Simulation summary

intermetallic Sc2Ni9Sn in #123 | DFT-r2SCAN | Sc 3d partial density of states at the Fermi level per eV per Sc atom: 0.14 | Ni 3d partial density of states at the Fermi level per eV per Ni atom: 0.85 | Sn 5s partial density of states at the Fermi level per eV per Sn atom: 0.028 | Sn 5p partial density of states at the Fermi level per eV per Sn atom: 0.12
RbKAgBr3 in P21/m | r²SCAN+rVV10 | VB1–VB2 splitting: 0.00 eV